Simulation summary

MACE-MPA-0 (machine-learned potential) predicts that a (10-10)-oriented trigonal IrRu2 surface (space group P-3m1) (t_film = 9.4 Å) has a surface energy σ of 2.80 J/m2.

PET-OMAD-S (machine-learned potential) gives the (010) surface of Sr2AlGeP (space group P21/m) (8.5 Å film) a surface energy σ of 0.60 J/m2.

HSE06 predicts that a S_Te center (site 2 of 4) in trigonal Mo2Se2Te4W (space group P3m1) (on 1 of 28 sublattice sites) has a computed widest gap in the density of states around EF of 0.972 eV and a computed energy gap between occupied and unoccupied states of 0.972 eV.

PBEsol predicts that the (010) surface of MnCr2TaO8 (space group Cmmm) (9.6 Å film) (remark: not the ground state) has a WF of 6.03 eV.

HSE06 predicts that monoclinic ordered In0.4Al0.2Ga0.4As0.8Sb0.2 (space group Cm) has a formation energy of -0.40 eV/atom.

HSE06 predicts that a neutral Vac_P center in triclinic F2MnO8P2V (space group P-1) (relative to the pure elements, supercell of 28 atoms) (remark: doubtful: it includes the strain energy of another functional's geometry) has a formation energy E_f of 13.92 eV.

PBEsol predicts that a (010)-oriented monoclinic AgAuNi2Sn4 surface (space group C2/m) (t_film = 4.1 Å) has a WF of 4.43 eV.

r2SCAN predicts that monoclinic INaO4 (space group C2/c) has a shortest nearest-neighbor distance of 1.779 Å.

MACE-MPA-0 (machine-learned potential) predicts that orthorhombic Sc3Se (space group Cmcm) has a V/N of 21.4 Å3/atom.

PBEsol gives a (11-20)-oriented trigonal CoH6LiNa2 surface (space group P-3m1) (t_film = 10.0 Å) a CBM depth below vacuum of 2.82 eV.

HSE06 predicts that a Ca_Hf center (14-fold site) in orthorhombic AlHf3N (space group Cmcm) (doped with 8.33% calcium) has a density of states within about 0.4 eV of the Fermi energy of 0.375 states/eV per atom.

LDA gives tetragonal Fe5MnNi3Pd (space group P4mm) (remark: doubtful) a density of states within about 0.4 eV of the Fermi energy of 1.103 states/eV per atom, a DOS spin polarization near EF of -30.90 % and a highest spin moment of any atom of 2.646 μB.